First-principles data

compound; space group; system; method; remark; result
Ra2CaSeO6(1 1 0) surface; Fm-3m, no. 225; 11.7 Å film; PBEsol; -; calculated VBM–CBM gap 1.62 eV
YPt5Al2(1 0 0) surface; I4/mmm, no. 139; 10.2 Å film; MACE-MPA-0 (machine-learned potential); -; surface energy σ 1.48 J/m2
MgLa3Y2; P4/mmm, no. 123; -; MACE-MPA-0 (machine-learned potential); -; heat of formation -0.01 eV/atom
ordered Ba0.75Ca0.25; P4/mmm, no. 123; neutral Ne interstitial (Ne_i), 32-atom cell, Ca-rich; PBEsol; -; E_form 1.08 eV
CmO2; Fm-3m, no. 225; Cl-on-O substitution (Cl_O), 1 in 16; HSE06; -; "net magnetic moment of the simulation cell (spin only) 49 Bohr magnetons; largest single-site spin moment (m_max) 6.270 Bohr magnetons"
Sr2Ca6Ir; Fm-3m, no. 225; Cu-on-Ir substitution (Cu_Ir), 1 in 4; r²SCAN; -; density of states within about 0.4 eV of the Fermi energy 0.893 states/eV per atom
Ba2LuWO6(1 1 0) surface; Fm-3m, no. 225; 5.9 Å film; PBEsol; -; density of states within about 0.2 eV of the Fermi energy 0.499 states/eV per atom
ordered LiMg0.5Cd0.5Bi; P-4m2, no. 115; Be-on-Mg substitution (Be_Mg), 1 in 4; PBEsol; -; substitutional energy 1.54 eV
Ge3C5; Cm, no. 8; -; TPSS; -; reciprocal of the direction-averaged inverse hole effective mass 0.406 m_e
Y4Zn2Ge2AsN7; Pm; far pair; PET-MAD-S 1.6+D3(BJ) (machine-learned potential); -; pair interaction energy (negative = attractive) 1.073 eV
TiS (titanium monosulfide); P-6m2, no. 187; I-on-S substitution (I_S), 1 in 27; r2SCAN+SOC; -; density of states within about 0.4 eV of the Fermi energy 0.302 states/eV per atom
BaSn2O3; Imma, no. 74; -; MS-B86bl; -; reciprocal of the direction-averaged inverse hole effective mass 0.368 m_e
HfV2SnS8; Pm, no. 6; 2D form, 2 layers; r2SCAN+D3(BJ); -; "density of states within about 0.2 eV of the Fermi energy 0.316 states/eV per atom; spin polarization around the Fermi energy 93.27 %; largest single-site spin moment (m_max) 1.238 Bohr magnetons"
In3Te; R-3m; (11-20) surface, 4.1 Å film; HSE03+SOC; doubtful: it includes the strain energy of another functional's geometry; surface energy σ 0.30 J/m2
MgNi3(0001) surface; P63/mmc, no. 194; 6.2 Å film; r²SCAN; -; surface energy σ 1.74 J/m2
ZrTa4C3; P63/mmc, no. 194; -; r2SCAN-L; -; density of states within about 0.4 eV of the Fermi energy 0.499 states/eV per atom